{"formula": "monoclinic ZnH6S4O16", "sg": "P21/c", "xc": "r2SCAN+rVV10", "shortest H–O distance [angstrom]": 1.00, "shortest S–O distance [angstrom]": 1.44, "shortest Zn–O distance [angstrom]": 2.04}
{"formula": "orthorhombic Sn4Pd4Sc3", "sg": "Immm", "xc": "DFT-r2SCAN", "shortest Pd–Sn distance [angstrom]": 2.63, "shortest Sc–Sn distance [angstrom]": 3.04}
{"formula": "Ti4Nb2In3", "sg": "C2/m", "xc": "DFT-r2SCAN", "closest Nb–Nb contact distance [angstrom]": 2.76, "closest Ti–Ti contact distance [angstrom]": 2.81, "shortest Ti–In distance [angstrom]": 2.89}
{"formula": "monoclinic MgCe2Rb3Se6", "sg": "C2/m", "xc": "r2SCAN+rVV10", "shortest Mg–Se distance [angstrom]": 2.85, "shortest Ce–Se distance [angstrom]": 2.91, "shortest Rb–Se distance [angstrom]": 3.40}